Computed values

Task: estimate the DFT-r2SCAN result for trigonal titanium oxide (Ti12O7) (P312, no. 149).
Answer: net magnetic moment μ 0.0 μB per atom